Simulation summary

WC gives a 2D sheet of SnSe (+1% biaxial strain in its plane) an electron affinity of 3.64 eV.